crystal & symmetry & case & theory & remark & result \\
\hline
VAs2O7 & P21 & - & r2SCAN+U & without LO-TO splitting & highest zone-center phonon frequency 982 cm-1 \\
Cu$_2$NiO$_2$ & C2/c & - & r2SCAN+U & - & isochoric specific heat at 298 K 0.464 J/(g K) \\
PbC$_{12}$N$_4$H$_{10}$Cl$_2$ & P$\bar{1}$ & - & r2SCAN and r2SCAN+rVV10 & - & static dielectric constant 6 \\
CoSbAsO$_6$ & P$\bar{3}$1c & 600 K & r2SCAN+U & - & lattice thermal conductivity within one 100 nm grain (a) 4.8 W/(m K); lattice thermal conductivity within one 100 nm grain (b) 4.8 W/(m K); lattice thermal conductivity within one 100 nm grain (c) 3.0 W/(m K) \\